Within PBEsol, Si: silicon with 1 C and 4 O added, structure 916df4 is found to have an energy relative to the starting structure of -0.61 eV.